Computed values

Within MACE-MPA-0 (machine-learned potential), the (11$\bar{2}$0) face of GaBSb$_2$ in P3m1, #156 (thickness t = 4.0 Å) is found to have a specific surface energy of 0.35 J/m^2.
The (110) face of IrPt$_3$ in P4/mmm, #123 (thickness t = 4.0 Å) was studied in PBE, where its vacuum work function equals 5.71 eV.
A sheet of ordered Ta$_{0.5}$Nb$_{0.5}$S$_2$ in P2/m, #10 (1L) was studied in PBE+D3(BJ), where its energy of cleavage equals 0.58 J/m^2.
A sulfur-for-tellurium substitution ($\mathrm{S_{Te}}$) (6-fold site) in a sheet of Bi$_2$Te$_3$ (1 out of 21) was studied in HSE06, where its ionization potential (IP) equals 5.87 eV.